{"compound": "MgAu₂F₈", "space_group": "#14", "method": "r2SCAN", "energy above hull (E_hull) [meV per atom]": 0.0, "cohesive energy [eV per atom]": 3.33, "crystallographic density Dx [g/cc]": 6.17, "formation energy with SOC [eV per atom]": -1.939}